DFT results

Task: estimate the GGA-PBE result for ZrAl2Sn [Pmm2] (+2% uniaxial strain along [100]).
Answer: volume 20 Å³ per atom

Task: estimate the rev-vdW-DF2 result for Cs2CdF2Cl2 [P4/mmm].
Answer: volume 28 Å³ per atom